## Sr5Ga6 (Cmmm)
r²SCAN results
imaginary part of the dielectric constant due to interband transitions at 3 eV: 8.5
imaginary part of the dielectric constant due to interband transitions at 5 eV: 5.4

## CaPd3In5 (Cmcm)
r²SCAN results
imaginary part of the dielectric constant due to interband transitions at 0.5 eV: 82
imaginary part of the dielectric constant due to interband transitions at 0.75 eV: 71
imaginary part of the dielectric constant due to interband transitions at 1 eV: 60
imaginary part of the dielectric constant due to interband transitions at 1.25 eV: 33
imaginary part of the dielectric constant due to interband transitions at 1.5 eV: 19
imaginary part of the dielectric constant due to interband transitions at 2 eV: 14

## Sc3HfRh4 (R-3m)
r²SCAN results
imaginary part of the dielectric constant due to interband transitions at 0.5 eV: 51
imaginary part of the dielectric constant due to interband transitions at 0.75 eV: 25
imaginary part of the dielectric constant due to interband transitions at 1 eV: 21
imaginary part of the dielectric constant due to interband transitions at 1.25 eV: 18
imaginary part of the dielectric constant due to interband transitions at 1.5 eV: 16
imaginary part of the dielectric constant due to interband transitions at 2 eV: 10

## TaWS4 (Amm2)
r2SCAN+rVV10 results
imaginary part of the dielectric constant due to interband transitions at 3 eV: 8.4
imaginary part of the dielectric constant due to interband transitions at 5 eV: 9.3

## CaMg2Au8 (C2/m)
r²SCAN results
imaginary part of the dielectric constant due to interband transitions at 0.5 eV: 102
imaginary part of the dielectric constant due to interband transitions at 0.75 eV: 55
imaginary part of the dielectric constant due to interband transitions at 1 eV: 42
imaginary part of the dielectric constant due to interband transitions at 1.25 eV: 41
imaginary part of the dielectric constant due to interband transitions at 1.5 eV: 29
imaginary part of the dielectric constant due to interband transitions at 2 eV: 14

## Mg8In5Sn (I-4)
r²SCAN results
imaginary part of the dielectric constant due to interband transitions at 0.5 eV: 179
imaginary part of the dielectric constant due to interband transitions at 0.75 eV: 126
imaginary part of the dielectric constant due to interband transitions at 1 eV: 86
imaginary part of the dielectric constant due to interband transitions at 1.25 eV: 55
imaginary part of the dielectric constant due to interband transitions at 1.5 eV: 39
imaginary part of the dielectric constant due to interband transitions at 2 eV: 20

## Ta12P7 (P-6)
r²SCAN results
imaginary part of the dielectric constant due to interband transitions at 3 eV: 20
imaginary part of the dielectric constant due to interband transitions at 5 eV: 11

## TmNiSi2 (Cmcm)
r²SCAN results
imaginary part of the dielectric constant due to interband transitions at 3 eV: 14
imaginary part of the dielectric constant due to interband transitions at 5 eV: 9.6

## LaPd5As2 (Immm)
r²SCAN results
imaginary part of the dielectric constant due to interband transitions at 0.5 eV: 69
imaginary part of the dielectric constant due to interband transitions at 0.75 eV: 36
imaginary part of the dielectric constant due to interband transitions at 1 eV: 27
imaginary part of the dielectric constant due to interband transitions at 1.25 eV: 23
imaginary part of the dielectric constant due to interband transitions at 1.5 eV: 18
imaginary part of the dielectric constant due to interband transitions at 2 eV: 13

## Cu5Au6Zn (P2/m)
r²SCAN results
imaginary part of the dielectric constant due to interband transitions at 3 eV: 7.3
imaginary part of the dielectric constant due to interband transitions at 5 eV: 4.9

## LuAu2In (Fm-3m)
r²SCAN results
imaginary part of the dielectric constant due to interband transitions at 0.5 eV: 15
imaginary part of the dielectric constant due to interband transitions at 0.75 eV: 43
imaginary part of the dielectric constant due to interband transitions at 1 eV: 47
imaginary part of the dielectric constant due to interband transitions at 1.25 eV: 39
imaginary part of the dielectric constant due to interband transitions at 1.5 eV: 34
imaginary part of the dielectric constant due to interband transitions at 2 eV: 9.5

## La2Rh2Zn (C2/c)
r²SCAN results
imaginary part of the dielectric constant due to interband transitions at 0.5 eV: 75
imaginary part of the dielectric constant due to interband transitions at 0.75 eV: 39
imaginary part of the dielectric constant due to interband transitions at 1 eV: 26
imaginary part of the dielectric constant due to interband transitions at 1.25 eV: 24
imaginary part of the dielectric constant due to interband transitions at 1.5 eV: 22
imaginary part of the dielectric constant due to interband transitions at 2 eV: 19